Within DFT (r2SCAN), ZnGeAsP (No. 24) is found to have a strongest Raman line of 243 cm-1, a strongest Raman line percent of area of 21, a strongest Raman line efficiency of 2900 ×10⁻⁹ per cm per sr, a total Raman efficiency of 14000 ×10⁻⁹ per cm per sr and a mean electronic permittivity of 11.80. NASICON-type SrZr4(PO4)6 was studied in DFT (r2SCAN), where its strongest Raman line equals 1036 cm-1, its strongest Raman line percent of area equals 12, its strongest Raman line efficiency equals 39 ×10⁻⁹ per cm per sr, its total Raman efficiency equals 340 ×10⁻⁹ per cm per sr and its mean electronic permittivity equals 2.87. BaSrSiSe4 (No. 11) was studied in r2SCAN+rVV10 and r2SCAN, where its strongest Raman line equals 234 cm-1, its strongest Raman line percent of area equals 42, its strongest Raman line efficiency equals 750 ×10⁻⁹ per cm per sr, its total Raman efficiency equals 1800 ×10⁻⁹ per cm per sr and its mean electronic permittivity equals 5.11. Within DFT (r2SCAN), MgHfWO6 (No. 102) is found to have a strongest Raman line of 867 cm-1, a strongest Raman line percent of area of 31, a strongest Raman line efficiency of 250 ×10⁻⁹ per cm per sr, a total Raman efficiency of 800 ×10⁻⁹ per cm per sr and a mean electronic permittivity of 4.74. CaCN2 (No. 166) was studied in DFT (r2SCAN), where its strongest Raman line equals 249 cm-1, its strongest Raman line percent of area equals 77, its strongest Raman line efficiency equals 440 ×10⁻⁹ per cm per sr, its total Raman efficiency equals 570 ×10⁻⁹ per cm per sr and its mean electronic permittivity equals 3.20. CsMoO3(IO3) (Pna21) was studied in DFT (r2SCAN), where its strongest Raman line equals 945 cm-1, its strongest Raman line percent of area equals 10, its strongest Raman line efficiency equals 520 ×10⁻⁹ per cm per sr, its total Raman efficiency equals 5300 ×10⁻⁹ per cm per sr and its mean electronic permittivity equals 3.78. Within DFT (r2SCAN), SrAl2O4 (No. 40) is found to have a strongest Raman line of 466 cm-1, a strongest Raman line percent of area of 41, a strongest Raman line efficiency of 24 ×10⁻⁹ per cm per sr, a total Raman efficiency of 59 ×10⁻⁹ per cm per sr and a mean electronic permittivity of 2.75. tetragonal LaOF was studied in DFT (r2SCAN), where its strongest Raman line equals 430 cm-1, its strongest Raman line percent of area equals 29, its strongest Raman line efficiency equals 100 ×10⁻⁹ per cm per sr, its total Raman efficiency equals 360 ×10⁻⁹ per cm per sr and its mean electronic permittivity equals 3.38. alpha-CdP2 was studied in DFT (r2SCAN), where its strongest Raman line equals 452 cm-1, its strongest Raman line percent of area equals 14, its strongest Raman line efficiency equals 340 ×10⁻⁹ per cm per sr, its total Raman efficiency equals 2400 ×10⁻⁹ per cm per sr and its mean electronic permittivity equals 8.77. Experiment gives CdP2 (tetragonal) an electronic permittivity of 8.1 (single crystal, in the basal plane, 300 K, infrared reflectivity oscillator fit). Within r2SCAN+rVV10 and r2SCAN, Ca4BiSbO (No. 107) is found to have a strongest Raman line of 95 cm-1, a strongest Raman line percent of area of 35, a strongest Raman line efficiency of 580 ×10⁻⁹ per cm per sr, a total Raman efficiency of 1700 ×10⁻⁹ per cm per sr and a mean electronic permittivity of 8.16. Within DFT (r2SCAN), KGeON (No. 29) is found to have a strongest Raman line of 248 cm-1, a strongest Raman line percent of area of 33, a strongest Raman line efficiency of 100 ×10⁻⁹ per cm per sr, a total Raman efficiency of 310 ×10⁻⁹ per cm per sr and a mean electronic permittivity of 3.36. BaCu2SiS4 (No. 23) was studied in DFT (r2SCAN), where its strongest Raman line equals 380 cm-1, its strongest Raman line percent of area equals 44, its strongest Raman line efficiency equals 780 ×10⁻⁹ per cm per sr, its total Raman efficiency equals 1800 ×10⁻⁹ per cm per sr and its mean electronic permittivity equals 5.55. Within r2SCAN+rVV10 and r2SCAN, Te4O9 (No. 148) is found to have a strongest Raman line of 339 cm-1, a strongest Raman line percent of area of 14, a strongest Raman line efficiency of 480 ×10⁻⁹ per cm per sr, a total Raman efficiency of 3500 ×10⁻⁹ per cm per sr and a mean electronic permittivity of 4.65. Within r2SCAN+rVV10 and r2SCAN, MgBeTe2 (No. 122) is found to have a strongest Raman line of 128 cm-1, a strongest Raman line percent of area of 37, a strongest Raman line efficiency of 220 ×10⁻⁹ per cm per sr, a total Raman efficiency of 600 ×10⁻⁹ per cm per sr and a mean electronic permittivity of 5.96. GaAl3N4 (No. 215) was studied in DFT (r2SCAN), where its strongest Raman line equals 708 cm-1, its strongest Raman line percent of area equals 33, its strongest Raman line efficiency equals 37 ×10⁻⁹ per cm per sr, its total Raman efficiency equals 110 ×10⁻⁹ per cm per sr and its mean electronic permittivity equals 4.53. Within r2SCAN+rVV10 and r2SCAN, Tl2HgSnSe4 (No. 121) is found to have a strongest Raman line of 187 cm-1, a strongest Raman line percent of area of 48, a strongest Raman line efficiency of 12000 ×10⁻⁹ per cm per sr, a total Raman efficiency of 24000 ×10⁻⁹ per cm per sr and a mean electronic permittivity of 9.26. La3Sb5O12 (I-43m) was studied in DFT (r2SCAN), where its strongest Raman line equals 160 cm-1, its strongest Raman line percent of area equals 18, its strongest Raman line efficiency equals 260 ×10⁻⁹ per cm per sr, its total Raman efficiency equals 1400 ×10⁻⁹ per cm per sr and its mean electronic permittivity equals 4.46. Within r2SCAN+rVV10 and r2SCAN, CdCl2 (No. 166) is found to have a strongest Raman line of 233 cm-1, a strongest Raman line percent of area of 69, a strongest Raman line efficiency of 270 ×10⁻⁹ per cm per sr, a total Raman efficiency of 390 ×10⁻⁹ per cm per sr and a mean electronic permittivity of 3.28. Within r2SCAN+rVV10 and r2SCAN, Cd2ZnSe2S (No. 36) is found to have a strongest Raman line of 144 cm-1, a strongest Raman line percent of area of 31, a strongest Raman line efficiency of 140 ×10⁻⁹ per cm per sr, a total Raman efficiency of 450 ×10⁻⁹ per cm per sr and a mean electronic permittivity of 6.06. Within DFT (r2SCAN), LaY7O12 (I212121) is found to have a strongest Raman line of 366 cm-1, a strongest Raman line percent of area of 15, a strongest Raman line efficiency of 37 ×10⁻⁹ per cm per sr, a total Raman efficiency of 240 ×10⁻⁹ per cm per sr and a mean electronic permittivity of 3.79. Within r2SCAN+rVV10, Laves phase KBi2 is found to have a strongest Raman line of 99 cm-1. Within DFT (r2SCAN), CaBi2Ta2O9 (No. 36) is found to have a strongest Raman line of 786 cm-1, a strongest Raman line percent of area of 8, a strongest Raman line efficiency of 160 ×10⁻⁹ per cm per sr, a total Raman efficiency of 1900 ×10⁻⁹ per cm per sr and a mean electronic permittivity of 5.19. Within r2SCAN+rVV10 and r2SCAN, KAs (No. 19) is found to have a strongest Raman line of 122 cm-1, a strongest Raman line percent of area of 13, a strongest Raman line efficiency of 340 ×10⁻⁹ per cm per sr, a total Raman efficiency of 2700 ×10⁻⁹ per cm per sr and a mean electronic permittivity of 6.52. KZn4Sb3O12 (R3) was studied in DFT (r2SCAN), where its strongest Raman line equals 716 cm-1, its strongest Raman line percent of area equals 40, its strongest Raman line efficiency equals 230 ×10⁻⁹ per cm per sr, its total Raman efficiency equals 580 ×10⁻⁹ per cm per sr and its mean electronic permittivity equals 3.74. Mg3Hg2Se5 (I-4m2) was studied in r2SCAN+rVV10 and r2SCAN, where its strongest Raman line equals 72 cm-1, its strongest Raman line percent of area equals 27, its strongest Raman line efficiency equals 480 ×10⁻⁹ per cm per sr, its total Raman efficiency equals 1800 ×10⁻⁹ per cm per sr and its mean electronic permittivity equals 6.31. CuAl3Se5 (P1) was studied in DFT (r2SCAN), where its strongest Raman line equals 176 cm-1, its strongest Raman line percent of area equals 25, its strongest Raman line efficiency equals 760 ×10⁻⁹ per cm per sr, its total Raman efficiency equals 3100 ×10⁻⁹ per cm per sr and its mean electronic permittivity equals 6.11. Within DFT (r2SCAN), Zr6O11 (No. 25) is found to have a strongest Raman line of 629 cm-1, a strongest Raman line percent of area of 19, a strongest Raman line efficiency of 1100 ×10⁻⁹ per cm per sr, a total Raman efficiency of 5900 ×10⁻⁹ per cm per sr and a mean electronic permittivity of 6.63. Within DFT (r2SCAN), MgTi2O2(PO4)2 (No. 14) is found to have a strongest Raman line of 698 cm-1, a strongest Raman line percent of area of 47, a strongest Raman line efficiency of 970 ×10⁻⁹ per cm per sr, a total Raman efficiency of 2100 ×10⁻⁹ per cm per sr and a mean electronic permittivity of 3.59. Within DFT (r2SCAN), SrZnO2 (Pna21) is found to have a strongest Raman line of 100 cm-1, a strongest Raman line percent of area of 12, a strongest Raman line efficiency of 22 ×10⁻⁹ per cm per sr, a total Raman efficiency of 180 ×10⁻⁹ per cm per sr and a mean electronic permittivity of 3.60. Tl2CuAsO4 (No. 4) was studied in DFT (r2SCAN), where its strongest Raman line equals 793 cm-1, its strongest Raman line percent of area equals 11, its strongest Raman line efficiency equals 190 ×10⁻⁹ per cm per sr, its total Raman efficiency equals 1700 ×10⁻⁹ per cm per sr and its mean electronic permittivity equals 4.77. Within DFT (r2SCAN), CaCu5-type NdPt5 is found to have a strongest Raman line of 98 cm-1. Within DFT (r2SCAN), TiRuTe (No. 216) is found to have a strongest Raman line of 232 cm-1, a strongest Raman line percent of area of 90, a strongest Raman line efficiency of 8000 ×10⁻⁹ per cm per sr, a total Raman efficiency of 8900 ×10⁻⁹ per cm per sr and a mean electronic permittivity of 17.20.